PW91 predicts that MgPbO₃ (R3̄) (at 5 GPa) (remark: doubtful: it includes the strain energy of another functional's geometry) has an enthalpy relative to the R3c structure of 27.57 meV/atom.

RPBE gives BiAlO₃ (R3m) (at 2.5 GPa) (remark: doubtful: it includes the strain energy of another functional's geometry) an enthalpy relative to the R3c structure of 6.900 meV/atom.